regular O atom (as a self-trapping site) near the interface of amorphous Al2O3 on amorphous InGa3Zn2O8, 1.9 Å from interface 2 in a-Al2O3, coordinated by 2 Al | HISS (remark: one site in one model; shallow levels aren't counted) | equilibrium trap charge state with EF at Ev of a-InGa3Zn2O8: 2 e | stable charge state at the CBM of amorphous InGa3Zn2O8: 0.00 e